DFT results

compound  symmetry  method  remark  bulk elastic modulus [GPa]
GeNb3Ta2  R-3m  GGA-PBEsol  -  187
Ag4AuPd3Sc4  Imm2  GGA-PBEsol  -  120
InGa3PSb3  P3m1  GGA-PBEsol  -  53
TaTiZn  P4/nmm  GGA-PBEsol  -  135
AlGa2La4  R-3m  SevenNet-0 (machine-learned potential)  -  37
ScPdAu4  C2/m  PET-OMAD-S (machine-learned potential)  -  157
CSbV2  P63/mmc  PET-OMat-S (machine-learned potential)  -  147
Co2GdIrPt2  Imma  MACE-MPA-0 (machine-learned potential)  -  176
CaF2-type nickel disilicide  -  r²SCAN  -  160
Hg3STe2  P3m1  GGA-PBEsol  -  45
GaInSSe  Pmn21  PET-MAD-S 1.6 (machine-learned potential)  doubtful: it relaxed to a cell whose proportions differ from the given one's by over 8%  23
OSc3Sn  Pm-3m  LDA  -  119
CsF2O2  C2/m  GGA-PBEsol  -  10
Mo3Ta4  P6/mmm  HSE  -  232
TaWV2P4  Fmm2  GGA-PBEsol  -  210
AgPd2Y  P4/mmm  GGA-PBEsol  -  121